DFT results

Q: What does DFT (LDA) give for an antimony atom occupying a tellurium lattice site (site 1 of 4) in W$_3$MoSe$_4$Te$_4$ [Cm, monoclinic] (x_Sb = 12.5%) (remark: doubtful)?
A: The net spin moment of the cell is 0.470 μB and the largest spin moment on one atom is 0.090 μB.

Q: What does PBE0 give for the (11-20) surface of Sc2CSe [R3m] (7.6 Å film)?
A: The ionization potential is 4.60 eV.

Task: estimate the DFT-PBE result for a sheet of WSSe (under -1% of biaxial strain in its plane) (remark: doubtful).
Answer: electron affinity 3.25 eV

Q: What does HSE06@PBE give for the (10$\bar{1}$0) surface plane of LuF$_3$ (lutetium(III) fluoride) [P$\bar{3}$m1, trigonal] (9.9-Å-thick slab)?
A: The calculated band gap is 9.52 eV.

Q: What does DFT-PBE give for a tungsten atom occupying a tantalum lattice site in Ta$_2$NbAl$_9$ [Fmmm, orthorhombic] (1/6 substitution)?
A: The density of states within about 0.4 eV of the Fermi level is 0.196 states/eV per atom.

Q: What does DFT (LDA) give for LiNbS$_3$ (11$\bar{2}$0) [R3c, rhombohedral] (12.6-Å-thick slab)?
A: The calculated band gap is 0.85 eV.

Q: What does DFT-PBE give for FeB-type TiSi [Pnma]?
A: The density of states within about 0.2 eV of the Fermi level is 0.315 states/eV per atom.

Q: What does PW91 give for orthorhombic indium(II) sulfide (010) [Pnnm, orthorhombic] (5.3-Å-thick slab) (remark: doubtful: it includes the strain energy of another functional's geometry)?
A: The surface energy is 0.45 J/m².

Q: What does HSE06@PBE give for LiAgCl$_2$ (110) [P4/mmm, tetragonal] (5.3-Å-thick slab)?
A: The calculated smallest direct gap is 4.357 eV.

Q: What does DFT-PBE give for a bromine atom occupying a tellurium lattice site in a sheet of InTe (indium(II) telluride) (1/18 substitution)?
A: The work function is 4.04 eV.

Task: estimate the DFT-PBE result for CdHgMgZnSe$_4$ [Aem2, orthorhombic].
Answer: mean electron mass 0.07 electron masses

Q: What does DFT-PBEsol give for WNbSi$_4$ (001) [I4$_1$/amd, tetragonal] (16.0-Å-thick slab)?
A: The work function is 4.31 eV.

Task: estimate the MACE-MPA-0 (machine-learned potential) result for Ta$_2$VCN$_2$ (010) [Amm2, orthorhombic] (18.1-Å-thick slab).
Answer: surface energy 2.69 J/m²

Q: What does r2SCAN+D3(BJ) give for La substituting for Ca in SrCaTi2O6 [I-42m] (1 in 4) (remark: doubtful)?
A: The net spin moment of the cell is 0.349 μB and the largest spin moment on one atom is 0.033 μB.

Q: What does PBE+D3(BJ) give for a neutral chlorine monovacancy in ZrPCl [P3m1, trigonal] (+0.8% biaxial strain in the (0001) plane, 27-atom supercell) (remark: doubtful)?
A: The net spin moment of the cell is 0.923 μB.

Q: What does DFT-PBEsol give for Al substituting for Ge (4-fold site) in γ-Ge3N4 [Fd-3m] (1 in 12)?
A: The substitution energy is -0.78 eV.